Within r2SCAN, a CsAu2P(010) slab (No. 63) (slab thickness = 14.4 Å) is found to have a surface formation energy of 0.18 J/m^2.

Within PBEsol, a (110)-oriented film of TiNb (thickness ≈ 10 Å, Ga substituted for the outermost Nb) is found to have a work function φ of 4.10 eV.

Within PBEsol, YGaAlN3 (No. 44) is found to have a one-third of the trace of the high-frequency dielectric tensor of 6.393 and an orientationally averaged refractive index in the long-wavelength limit of 2.529.

a MgPb2Sn2S5(11-20) slab (No. 160) (slab thickness = 4.0 Å) was studied in MACE-MPA-0 (machine-learned potential), where its surface formation energy equals 0.10 J/m^2.

Within r²SCAN+D3(BJ), AgI (No. 186) is found to have a computed max. energy gap near EF of 1.947 eV and a computed electronic gap between occupied and empty levels of 1.947 eV. Measurements on AgI (phase not stated) find a band gap of 2.8 eV (direct).

The point defect Ge_Al (12-fold site) in Al3C (No. 166) (substitution level 1/21) was studied in SCAN, where its electronic DOS in a window of about ±0.4 eV centered on the Fermi energy equals 0.212 states/eV per atom.

Within r2SCAN, Ta2Pd9Te (No. 123) is found to have an electronic DOS in a window of about ±0.4 eV centered on the Fermi energy of 0.416 states/eV per atom.

a Rb2NaRhCl6(10-10) slab (No. 164) (slab thickness = 18.0 Å) was studied in LDA (remark: doubtful: it includes the strain energy of another functional's geometry), where its surface formation energy equals 0.15 J/m^2.

The point defect P_Se (site 6 of 6) in ordered In0.25Ga0.75Te0.25Se0.75 (No. 1) (substitution level 1/12) was studied in rVV10, where its cell parameter a equals 4.014 Å, its unit-cell edge length b equals 6.927 Å, its c lattice constant equals 16.53 Å, its mean dopant–neighbour distance over the 3 closest atoms equals 2.528 Å and its relative variation of the volume per atom equals -1.304 %.

Within DD-RSH-CAM, the point defect Cu_Cd in BaCdOSe (No. 186) (substitution level 1/8) (remark: doubtful) is found to have a computed max. energy gap near EF of 3.354 eV.

Within HSE06, the neutral point defect Va_Al (site 5 of 5) in Ti4CuAl5 (No. 156) (simulation box of 40 atoms) is found to have an electronic DOS in a window of about ±0.4 eV centered on the Fermi energy of 0.509 states/eV per atom.

Mn2Pt6Ni (No. 69) was studied in PBEsol+DMFT (remark: not the ground state), where its largest lasting magnetic moment of any d shell in the paramagnetic regime equals 3.695 Bohr magnetons and its maximum instantaneous local moment of a d shell equals 3.843 Bohr magnetons.

Within r2SCAN, the neutral point defect Va_Ba in Ba2AgAuAs2 (No. 187) (24-site supercell, all Δμ = 0 relative to the elemental phases) (remark: doubtful) is found to have a defect formation enthalpy ΔHf of 4.33 eV.

The neutral point defect Va_H in KHBr2 (No. 194) (simulation box of 32 atoms) was studied in PBEsol, where its net μ_spin per cell equals 1 Bohr magnetons and its largest on-site spin moment equals 0.404 Bohr magnetons.

The point defect As_W in D019 WIr3 (No. 194) (substitution level 1/6) was studied in MS1 (remark: doubtful: it includes the strain energy of another functional's geometry), where its substitution energy equals 2.27 eV.

Within r²SCAN+D3(BJ), the neutral point defect Va_N (next to 3 Sc and 1 Sn) in Sc2ZnSnN4 (No. 6) (32-site supercell, all Δμ = 0 relative to the elemental phases) (remark: doubtful: it includes the strain energy of another functional's geometry) is found to have a defect formation enthalpy ΔHf of 3.11 eV.